DFT results

formula & space group & case & method & result \\
\hline
yttrium aluminum nitride (YAl$_2$N$_3$) & Cmc2$_1$, #36 & +1% axial strain in the [010] direction & PBEsol & longest Y–X distance (X = first-shell neighbor) 2.390 Å; strain averaged over the two transverse directions -0.345 % \\
yttrium indium nitride (YInN$_2$) & Cm, #8 & (010)-plane biaxial strain: +3.6% & PBEsol & longest Y–X distance (X = first-shell neighbor) 2.540 Å; strain component in the direction normal to (010) -1.897 % \\
intermetallic YNbCoAu & Amm2, #38 & -1.5% axial strain in the [001] direction & r2SCAN & longest Y–X distance (X = first-shell neighbor) 2.829 Å; strain averaged over the two transverse directions 0.521 % \\
YInGa$_4$Al$_2$N$_8$ & Pm, #6 & +2.4% axial strain in the [100] direction & PBEsol & longest Y–X distance (X = first-shell neighbor) 2.229 Å; strain averaged over the two transverse directions -0.689 % \\